DFT results

We ran HSE06 on r2SCAN geometries on an Rh atom dissolved interstitially in amorphous Y2Si2O7 (charge -1, Fermi level at mid-gap, mean over cells' lowest sites) (remark: not checked against measurements; a learned potential made the glass) and found that its dissolution energy with respect to a free Rh atom is -1.03 eV. We ran harmonic transition-state theory on r2SCAN+rVV10//rev-vdW-DF2 on Mo(NH2)(CO)5* → Mo(NH2)(CO)4* + CO* on the Mo/N-terminated β-Mo2N(001) surface (remark: the same calculation in rev-vdW-DF2 missed its lab check on barriers; a ligand is bound by another atom than usual; only an estimate, as no saddle converged) and found that its log₁₀(k_−1/s⁻¹), reverse step, per site with θ = 1 for each reacting adsorbate, T = 300 °C is -4.5. We ran DD-r2SCAN on the complex formed by substitutional N and substitutional Sn in diamond cubic Si (net spin 1 μB at charge 0 and 0 μB at charge -1) (remark: from an extrapolated curve; such barriers missed their lab check, and real ones can be far lower) and found that its hole capture barrier Eb (classical, CCD, initial charge state q = -1) is 0.42 eV. When wz-BeO with a cation-site Zn concentration of 25% (stress-free, one quasi-random Be36Zn12O48 cell, single domain) is calculated with r2SCAN+rVV10 (remark: not checked against measurements), the elastic stiffness constant C11 is 355 GPa, the elastic stiffness constant C12 is 134 GPa, the elastic stiffness constant C13 is 112 GPa, the elastic stiffness constant C33 is 381 GPa and the elastic stiffness constant C44 is 101 GPa.